Calculated properties

1. Au4 Mg1 Sc2 Y1 [No. 166]: r²SCAN 450 nm reflectance 41 %, 550 nm reflectance 51 %, 633 nm reflectance 59 %, 650 nm reflectance 60 %
2. Ru3 Ta1 [No. 221]: r²SCAN 450 nm reflectance 66 %, 550 nm reflectance 50 %, 633 nm reflectance 61 %, 650 nm reflectance 62 %
3. ordered Ba0.5Ca0.5Rh2 [No. 216]: r²SCAN 450 nm reflectance 44 %, 550 nm reflectance 68 %, 633 nm reflectance 69 %, 650 nm reflectance 70 %
4. Ga2 Mg2 Ni3 [No. 166]: r²SCAN 450 nm reflectance 38 %, 550 nm reflectance 55 %, 633 nm reflectance 62 %, 650 nm reflectance 62 %
5. In4 Rh2 Y3 [No. 174]: r²SCAN 450 nm reflectance 49 %, 550 nm reflectance 51 %, 633 nm reflectance 52 %, 650 nm reflectance 52 %
6. LaCoC2 [P41]: r²SCAN 450 nm reflectance 43 %, 550 nm reflectance 43 %, 633 nm reflectance 50 %, 650 nm reflectance 50 %
7. CaAlGe2 [P-3m1]: r²SCAN 450 nm reflectance 48 %, 550 nm reflectance 46 %, 633 nm reflectance 44 %, 650 nm reflectance 44 %
8. Sr2Ir3PdGa4 [P-4m2]: r²SCAN 450 nm reflectance 56 %, 550 nm reflectance 60 %, 633 nm reflectance 61 %, 650 nm reflectance 61 %
9. Al9 Rh4 Sc11 [No. 65]: r²SCAN 450 nm reflectance 53 %, 550 nm reflectance 52 %, 633 nm reflectance 55 %, 650 nm reflectance 55 %
10. Al1 Cu1 Pd1 Pt1 [No. 47]: r²SCAN 450 nm reflectance 56 %, 550 nm reflectance 61 %, 633 nm reflectance 61 %, 650 nm reflectance 61 %
11. Mg2 Pd3 Sn1 [No. 65]: r²SCAN 450 nm reflectance 42 %, 550 nm reflectance 49 %, 633 nm reflectance 64 %, 650 nm reflectance 68 %
12. ErRhGe [Pnma]: r²SCAN 450 nm reflectance 43 %, 550 nm reflectance 46 %, 633 nm reflectance 42 %, 650 nm reflectance 42 %